1. elementary step HCHO* → CH2* + O* on PF3-covered Ru(0001) with 2.9 preadsorbed PF3 per nm², slab cell with a surface area of 1.02 nm²: harmonic transition-state theory on rev-vdW-DF2 (remark: this method missed its lab check on clean surfaces' barriers; any barrier to entering the layer is left out) log10 of the reaction probability per collision from the gas (300 °C, if the layer doesn't block it) -0.1
2. the reaction HCHO* → CH2* + O* on Ir(111) precovered with 3.1 acac per nm², 1.61 nm² cell, acac: acetylacetonate: harmonic transition-state theory on RPBE//rev-vdW-DF2 (remark: the layer has a lower arrangement that the search missed; the barrier may be too high, as the path starts above the reactants' lowest state; the search may have missed a lower arrangement of the layer) log10 of the reaction probability per collision from the gas (300 °C, if the layer doesn't block it) -23.4
3. the reaction MoF5* → MoF4* + F* on Mo(110) precovered with 10.7 O per nm², 1.12 nm² cell: harmonic transition-state theory on rev-vdW-DF2 (remark: this method missed its lab check on clean surfaces' barriers; the layer has a lower arrangement that the search missed; the barrier may be too high, as the path starts above the reactants' lowest state; the layer rearranges into a higher form than its reference, and a lower one may exist; may be too fast, as any rise to the separated fragments isn't counted) log10 of the reaction probability per collision from the gas (300 °C, if the layer doesn't block it) -0.1
4. MoO2Br2* → MoOBr2* + O* on Si-terminated tetragonal MoSi2(112) with 16.9 preadsorbed Si atoms/nm², slab cell with a surface area of 1.24 nm²: harmonic transition-state theory on rev-vdW-DF2 (remark: this method missed its lab check on clean surfaces' barriers; the layer has a lower arrangement that the search missed; the barrier may be too high, as the path starts above the reactants' lowest state; the surface itself rearranges; counts from the reactant's rearranged layer; the top may be too high, as its layer is in a higher form than the reactant's; may be too fast, as any rise to the separated fragments isn't counted) log10 of the reaction probability per collision from the gas (300 °C) 0.0